Calculated properties

Sc6O (#162)
functional: HSE06
remark: doubtful: it includes the strain energy of another functional's geometry
heat of formation: -0.87 eV per atom